| Crystal | Symmetry | Theory | Remark | Electron effective mass [electron masses] |
|---|---|---|---|---|
| MnGa2O4 | I-4 | DFT-PBEsol | doubtful: the gap is so narrow that the bands may be inverted | 0.24 |
| magnesium silver tin sulfide MgAg$_2$SnS$_4$ | I$\bar{4}$2m | DFT-r2SCAN | - | 0.20 |